Calculated properties

HSE06 on r²SCAN geometries gives an O atom (neighbours Ga at 1.84 Å (which has 4 O), In at 2.12 Å (5 O), In at 2.16 Å (5 O); 3.27 Å from the defect) at an O vacancy with one H 3.4 Å away (charge -1; as H on metal; the missing O was bonded to 3 In and 1 Ga; the metals nearest to the vacant site are Ga at 1.5 Å, Zn at 1.9 Å, Ga at 2.2 Å, Zn at 3.2 Å and Ga at 3.3 Å) in amorphous InGaZnO4 (a-InGaZnO4) (remark: such values missed their lab check; a learned potential made the glass; metals trap two of the electrons, and in HSE06 such forms are almost never as stable as charge +1) a ¹⁷O C_Q of 5.38 MHz and an electric-field-gradient (EFG) asymmetry η of 0.31.

PBEsol predicts that diffusion of the B interstitial or interstitialcy along the Σ3 (112)[1-10] symmetric tilt grain boundary in diamond-cubic Si (charge 0) (remark: not checked against measurements) has an Em along [1-10] of 1.20 eV and an Em along [11-1] of 1.55 eV.

r²SCAN molecular dynamics predicts that the recoil ejection of SiCl from the surface of Si0.5Ge0.5(100)-(2×1), with one H on each dimer atom, then modified (H replaced by Cl: 6.5 per nm²) (kick along the outward normal to the group SiCl as a whole, which has 3 Si-Ge bonds to the surface and whose Si lies 2.03 Å below the highest atom, 1.22 nm² cell at 0 K, one trajectory after a recoil of 7.543 eV) has a ΔPE at 129.03 fs of 5.78 eV, a ΔPE at 159.54 fs of 6.04 eV and a ΔPE at 194.42 fs of 6.19 eV.

transition-state theory with Eckart tunneling on PW6B95-D3(BJ)//ωB97X-D3(BJ) gives the gas-phase protolysis Pt(CH3)CpCl2 + HCl → PtCpCl3 + CH4 (remark: the same calculation in ωB97M-V missed its lab check on rates) a base-10 logarithm of the limiting high-pressure rate constant k∞ in cm³ molecule⁻¹ s⁻¹ at 100 °C of -34.1, a base-10 logarithm of the limiting high-pressure rate constant k∞ in cm³ molecule⁻¹ s⁻¹ at 200 °C of -29.5, a base-10 logarithm of the limiting high-pressure rate constant k∞ in cm³ molecule⁻¹ s⁻¹ at 300 °C of -26.6 and a base-10 logarithm of the limiting high-pressure rate constant k∞ in cm³ molecule⁻¹ s⁻¹ at 400 °C of -24.5.

RPBE//rev-vdW-DF2 gives the reaction Zr(cyclo[CCHCHCHCH])Cl3* → ZrCl3* + cyclo[CCHCHCHCH]* on Al-terminated D023-ZrAl3(110) an Ea from the adsorbed reactant of 1.13 eV.

PBE0-D3(BJ)//ωB97X-D3(BJ) gives the gas-phase ion-pair formation e⁻ + SbMe2(NiPr2) → SbMe2⁻ + NiPr2⁺ (rearranged) + e⁻ (remark: not checked against measurements) a thermodynamic energy threshold E_thr at 0 K of 5.95 eV.

r²SCAN+rVV10 predicts that cubic rocksalt (B1) AlN with magnesium and germanium substituting 16.7% and 16.7% of the cations, respectively (relaxed lattice parameters and positions (zero stress), one Al32Mg8Ge8N48 SQS, no configurational averaging) (remark: the same calculation in HSE06 missed its lab check) has a calculated VBM–CBM gap (counting any defect levels) of 3.01 eV.

r²SCAN+rVV10//rev-vdW-DF2 predicts that SiH2I2 adsorbed on Si-terminated tetragonal MoSi2(112) precovered with 8.1 Cl per nm² (1.24 nm² cell) (remark: the same calculation in rev-vdW-DF2 missed its lab check on clean surfaces; the surface itself rearranges; the layer has a lower arrangement that the search missed; may include a further rebuilding of the surface) has an adsorption energy E_ads (negative = bound) of -0.48 eV and a shift in adsorption energy vs. the clean surface (positive if weaker) of 0.16 eV.

HSE06 gives an interstitial In atom in cubic SZn (ground-state configuration along the migration path) (remark: a rival form or path lies close; not checked against measurements) a P_min (q = +1, EF at VBM), lowest principal value of the elastic dipole tensor Pij (P > 0 for expansion) of 9.7 eV, an intermediate principal value of the elastic dipole tensor (positive = expansive) for charge state +1, Fermi level at the VBM of 18.1 eV and a highest principal component of the elastic dipole tensor, P_max (charge state +1, Fermi level at the valence band maximum, positive for expansion of the host) of 18.1 eV.

B3LYP-D4/C-PCM predicts that the second transition state in the aqueous cleavage of the Si-Si bond of SiF-Si at a corner of a ten-atom cage cut from silicon and capped with H, as on a (111) face (a cluster model of silicon) by water (helped by H3PO4) (3 further explicit waters, etchant at 1 mol/L, associative path; at this point: Si-Si breaks and 2 H transfers) has a silicon–silicon separation along the bond to the leaving group of 3.561 Å and a magnitude of the imaginary wavenumber of 70 cm-1.

optB86b-vdW on r²SCAN geometries predicts that a Fe atom occupying a P lattice site in MoP (space group P-6m2) (chemical-potential range limited by precipitation of the pure elements or by vacancies forming spontaneously, without other compounds as competing phases) (remark: not checked against measurements) has a dissolution energy of Fe from bulk Fe (Mo-rich) of 1.79 eV and a dissolution energy of Fe from bulk Fe (P-rich) of 3.16 eV.

r²SCAN+rVV10 gives the band of the Ge-H stretch of GeH bonded to three Ge (4 modes per cell) at the reacting site after the step S-H* + HfCl4 → S-HfCl3* + HCl on SH/H-terminated Ge(100)-(2×1) (one of each per dimer, all SH on the same side of the dimer row) (1.3 nm² surface cell) (remark: the product may have lower forms) a lower end of the band's harmonic frequency range of 2095 cm-1 and a harmonic frequency ω of the band's highest-frequency mode of 2115 cm-1.

PBEsol predicts that a Sb monomer at a close-packed step on Cu(100) (remark: not checked against measurements) has an adatom adsorption energy at the lower step edge, referenced to the isolated atom (negative if bound) of -4.423 eV.

r2SCAN predicts that interstitial Cr (Cr_i) diffusion in 4H-CSi (path: the lowest for long-range travel within one plane, charge +1) (remark: a change of spin could lower the barrier; the supercell may bias an open shell's anisotropy; not checked against measurements) has a minimum eigenvalue of ΔPij = Pij(saddle) − ⟨Pij(ground state)⟩, averaged over orientations, P being the elastic dipole tensor (positive for expansion) of -1.4 eV, a middle eigenvalue of ΔP = P_saddle − ⟨P_ground state⟩, with ⟨ ⟩ the average over orientations (positive for lattice expansion) of 5.1 eV and a max. principal value of the migration dipole tensor, transition state minus orientational average of the ground state (> 0 for expansion) of 32.1 eV.

HSE06 on r²SCAN geometries predicts that an O atom (bonded to 4 Zn; 3.22 Å from the defect) at interstitial H (charge -1; as H on metal; nearest metals In at 1.8 Å, Zn at 2.7 Å, In at 2.8 Å, Zn at 2.9 Å and Zn at 2.9 Å) in a-InZnO (In:Zn = 1:5) (remark: such values missed their lab check; a learned potential made the glass; usually not the lowest form at this charge; includes a lasting rearrangement of the glass) has a ¹⁷O C_Q of 0.69 MHz.

LDA gives a bilayer of ZrSSe (Se-Zr-S from the bottom) on HfSe2 in AbC BcA stacking (sites lettered from the bottom, anions in capitals, strained to a common lattice) (remark: not checked against measurements; rough, as the gap is nearly or fully closed) a calculated VBM–CBM gap of 0.06 eV.

harmonic transition-state theory on r²SCAN+rVV10//rev-vdW-DF2 gives SiH3N(CH3)2* → SiH2N(CH3)2* + H* on Ru/Si-terminated RuSi(110) (CsCl-type) with 7.2 Cl per nm² already adsorbed (supercell area of 0.97 nm²) (remark: the same calculation in rev-vdW-DF2 missed its lab check on clean surfaces' barriers; the surface itself rearranges; the layer rearranges into a higher form than its reference, and a lower one may exist; the barrier may be too high, as the path starts above the reactants' lowest state; may be too fast, as any rise to the separated fragments isn't counted) a log10(k1/s⁻¹), forward step, T = 200 °C of 8.9, a log10(k1/s⁻¹), forward step, T = 300 °C of 9.7 and a log10(k1/s⁻¹), forward step, T = 400 °C of 10.2.

G0W0@ωB97X-D3(BJ)//ωB97X-D3(BJ) gives gaseous AlBr3(OMe2) (name: tribromo(dimethyl ether)aluminium) (remark: not checked against measurements) a binding energy of the occupied level numbered 14 from the HOMO, degenerate sets counted once of 23.3 eV, a binding energy of the occupied level numbered 15 from the HOMO, degenerate sets counted once of 23.5 eV, a binding energy of the occupied level numbered 16 from the HOMO, degenerate sets counted once of 23.6 eV, a binding energy of the occupied level numbered 17 from the HOMO, degenerate sets counted once of 25.1 eV and a binding energy of the occupied level numbered 18 from the HOMO, degenerate sets counted once of 34.4 eV.

r²SCAN on HSE06 geometries gives a pair made of a Ge atom occupying a Ga lattice site and a Li atom occupying a Ga lattice site in wurtzite GaN (space group P6_3mc) (charge +1, spin 1, about C1 symmetry, nucleus: Ga with 4 N at 1.93 to 1.95 Å, 3.88 Å from the atom with the most spin) (remark: the isotropic part lacks core polarization; in a test radical the isotropic part was over 25% off the all-electron value) a Fermi contact term for ⁶⁹Ga of -53.7 MHz and a dipolar hyperfine coupling T(⁶⁹Ga) (A∥ = A_iso + 2T) of 1.20 MHz.

HSE06-D3//r²SCAN+rVV10 predicts that hexafluoroacetylacetone (enol) adsorbed on hydroxylated β-Ga2O3(010), with 5.8 terminal OH and 5.8 bridging OH per nm² (associative (non-dissociative) adsorption at 0.73 nm⁻²) (remark: not checked against measurements) has an adsorption energy (negative if bound) of -0.99 eV.

RPBE at r²SCAN's lattice predicts that a pair made of a B atom occupying a Ga lattice site and an O atom occupying an As lattice site in ZB AsGa (charge +1, Cs symmetry, local vibrational mode: the highest of 4, mainly a stretch of O-B) (remark: the structure may be metastable in r2SCAN) has a harmonic frequency calculated in the 64-atom host supercell with one k-point of 1193 cm-1.

PBEsol on r²SCAN geometries predicts that Pd solute in RhSi (space group Pnma) (chemical-potential range limited by precipitation of the pure elements or by vacancies forming spontaneously, without other compounds as competing phases) (remark: the same calculation in r2SCAN missed its lab check; this route is in doubt) has an equilibrium Ea for Rh-vacancy-assisted diffusion from the ground-state site, Rh-rich of 5.74 eV and a Q (V_Rh mechanism, equilibrium, Si-rich, from the most stable site) of 3.97 eV.

B3LYP-D4/C-PCM gives the aqueous cleavage of the Si-Si bond of Si(OH)3-SiH2F (a cluster model of silicon) by OH⁻ (3 further explicit waters, etchant at 1 mol/L, associative path) (remark: this method missed its lab check) a Gibbs free energy increase at 25 °C between the two points that define the ωB97M-V barrier of 63.8 kJ mol⁻¹.

rev-vdW-DF2 gives an ordered monolayer of the carboxylic acid C7HF5O2 (R-COOH → RCOO* + H*, R = pentafluorophenyl, H* on a surface anion) on bare α-Al2O3(0001) (2.04 molecules per nm², 2 per cell) (remark: not checked against measurements; a surface atom has sunk, which raises the work function, and another form may be as low) a ΔE_rxn per molecule (vs uncoated surface + gas, negative if favourable) of -2.92 eV and an energy change per unit area on reaction of the gas with the uncoated surface (negative if energy is released) of -6.0 eV/nm².